ordered GaP₀.₅Sb₀.₅ (space group P3m1, no. 156); PBEsol; elastic modulus C44 29.83 GPa; Poisson's ratio from the Hill-averaged bulk and shear moduli 0.264; empirical Vickers hardness estimate 5.323 GPa; longitudinal sound velocity vl (polycrystalline) 4.679 km/s; transverse wave speed cT in a polycrystalline solid 2.650 km/s; θD^el 303.5 K
K₂CdSnCl₆ (space group R3, no. 146), with the lattice vectors of K₂CdSnBr₆; PBEsol; elastic modulus C44 -15.70 GPa
Ti2CrIr2NiGa2 (space group P-4m2); PET-OMat-S (machine-learned potential); elastic modulus C44 104.5 GPa; Poisson's ratio from the Hill-averaged bulk and shear moduli 0.358; longitudinal sound velocity vl (polycrystalline) 4.968 km/s; transverse wave speed cT in a polycrystalline solid 2.334 km/s; θD^el 325.2 K
Ta₂MnOs (space group P4/mmm, no. 123); PET-OMat-S (machine-learned potential); elastic modulus C44 87.33 GPa; Poisson's ratio from the Hill-averaged bulk and shear moduli 0.348; longitudinal sound velocity vl (polycrystalline) 4.722 km/s; transverse wave speed cT in a polycrystalline solid 2.279 km/s; θD^el 307.1 K
cesium hexafluoroiodate(V) (space group R3̄m, no. 166); PET-MAD-S 1.6 (machine-learned potential); elastic modulus C44 6.57 GPa; Poisson's ratio from the Hill-averaged bulk and shear moduli 0.303; longitudinal sound velocity vl (polycrystalline) 2.335 km/s; transverse wave speed cT in a polycrystalline solid 1.242 km/s; θD^el 153.0 K
Mo8Ni (space group I4/mmm); MACE-MPA-0 (machine-learned potential); elastic modulus C44 79.59 GPa; Poisson's ratio from the Hill-averaged bulk and shear moduli 0.365; longitudinal sound velocity vl (polycrystalline) 6.027 km/s; transverse wave speed cT in a polycrystalline solid 2.779 km/s; θD^el 376.1 K
PbCdSnS₃ (space group P3m1, no. 156); PET-OMAD-S (machine-learned potential); elastic modulus C44 33.47 GPa; Poisson's ratio from the Hill-averaged bulk and shear moduli 0.319; longitudinal sound velocity vl (polycrystalline) 3.872 km/s; transverse wave speed cT in a polycrystalline solid 1.996 km/s; θD^el 234.4 K
Ti₂MnPt₂CuIn₂ (space group P4̄m2, no. 115), with the lattice vectors of Ti₂MnPt₂CuAl₂; MACE-MPA-0 (machine-learned potential); elastic modulus C44 114.4 GPa; Poisson's ratio from the Hill-averaged bulk and shear moduli 0.417; longitudinal sound velocity vl (polycrystalline) 5.184 km/s; transverse wave speed cT in a polycrystalline solid 1.957 km/s; θD^el 273.0 K
VNbFe₄ (space group F4̄3m, no. 216); r2SCAN (remark: doubtful: the cells may be in different spin or electronic states, so their differences needn't come from the stated change); elastic modulus C44 111.3 GPa; highest spin magnetic moment among all atomic sites 2.449 Bohr magnetons
BeHg₃S₄ (space group P4̄3m, no. 215); HSE06; elastic modulus C44 35.18 GPa; Poisson's ratio from the Hill-averaged bulk and shear moduli 0.332; longitudinal sound velocity vl (polycrystalline) 3.855 km/s; transverse wave speed cT in a polycrystalline solid 1.933 km/s; θD^el 228.9 K
Ta2Mo3 (space group I4/mmm); EAM (force field); elastic modulus C44 101.3 GPa; Poisson's ratio from the Hill-averaged bulk and shear moduli 0.318; longitudinal sound velocity vl (polycrystalline) 5.206 km/s; transverse wave speed cT in a polycrystalline solid 2.692 km/s; θD^el 352.7 K
Sc₄RuCo₂Zn (space group R3̄m, no. 166); MACE-MPA-0 (machine-learned potential); elastic modulus C44 60.01 GPa; Poisson's ratio from the Hill-averaged bulk and shear moduli 0.294; longitudinal sound velocity vl (polycrystalline) 5.492 km/s; transverse wave speed cT in a polycrystalline solid 2.966 km/s; θD^el 387.8 K
MnFe₅Tl₄ (space group P4/mmm, no. 123); PET-OMat-S (machine-learned potential) (remark: doubtful: it relaxed to a cell whose proportions differ from the given one's by over 8%); elastic modulus C44 21.79 GPa; Poisson's ratio from the Hill-averaged bulk and shear moduli 0.366; longitudinal sound velocity vl (polycrystalline) 2.849 km/s; transverse wave speed cT in a polycrystalline solid 1.310 km/s; θD^el 171.2 K
Ce₂AgAuSn₂ (space group P3m1, no. 156); MACE-MPA-0 (machine-learned potential); elastic modulus C44 49.90 GPa; Poisson's ratio from the Hill-averaged bulk and shear moduli 0.256; longitudinal sound velocity vl (polycrystalline) 3.604 km/s; transverse wave speed cT in a polycrystalline solid 2.063 km/s; θD^el 232.6 K
BaSbAsO₆ (space group P3̄1m, no. 162); MACE-MPA-0 (machine-learned potential); elastic modulus C44 34.99 GPa; Poisson's ratio from the Hill-averaged bulk and shear moduli 0.284; longitudinal sound velocity vl (polycrystalline) 5.397 km/s; transverse wave speed cT in a polycrystalline solid 2.965 km/s; θD^el 396.0 K
GaAl₆P₄As₃ (space group R3m, no. 160); PET-MAD-S 1.6 (machine-learned potential); elastic modulus C44 38.68 GPa; Poisson's ratio from the Hill-averaged bulk and shear moduli 0.252; empirical Vickers hardness estimate 6.647 GPa; longitudinal sound velocity vl (polycrystalline) 6.437 km/s; transverse wave speed cT in a polycrystalline solid 3.707 km/s; θD^el 440.8 K